First-principles data

Formula, Case, Functional, Remark, Result
H2 adsorbed on Rh(111) already carrying 7.9 O adatoms per square nanometre, 1.01 nm² of surface per periodic cell, RPBE//rev-vdW-DF2, the same calculation in rev-vdW-DF2 missed its lab check on clean surfaces, Ead (negative = bound) 0.02 eV
HCOOH adsorbed on Mo(110) already carrying 6.2 O adatoms per square nanometre, 1.12 nm² of surface per periodic cell, RPBE//rev-vdW-DF2, "the same calculation in rev-vdW-DF2 missed its lab check on clean surfaces; the layer rearranges into a higher form than its reference, and a lower one may exist", Ead (negative = bound) -0.10 eV; shift in adsorption energy vs. the clean surface (positive if weaker) 0.57 eV
HF on the (0001) face of hydroxylated hexagonal La2O3 with 10.0 OH/nm², "molecular adsorbate, areal density 0.83 nm⁻²", r2SCAN+rVV10, "not checked against measurements; one of several forms of this termination; the surface is metastable, as it has a lower form; at best metastable, as a reacted form is lower in r2SCAN+rVV10", "energy of adsorption, negative when adsorption is favorable -1.08 eV"
SiHMe3 adsorbed on α-cristobalite SiO2(101) with 4.9 Si-CH3 per nm², "molecular adsorbate, areal density 0.61 nm⁻²", HSE06-D3//r2SCAN+rVV10, not checked against measurements, "energy of adsorption, negative when adsorption is favorable -0.37 eV"